{"compound": "orthorhombic BaAu₂As₄", "space_group": "Fddd", "method": "r²SCAN+rVV10", "ρ [g cm⁻³]": 7.91, "energy relative to the most stable decomposition products [meV per atom]": -26, "atomization energy per atom [eV/atom]": 3.66}
{"compound": "hexagonal Fe₃InSn₂", "space_group": "P6/mmm", "method": "DFT-r2SCAN", "ρ [g cm⁻³]": 7.94, "energy relative to the most stable decomposition products [meV per atom]": 50, "atomization energy per atom [eV/atom]": 3.77, "total DOS at the Fermi energy [per eV per atom]": 0.40}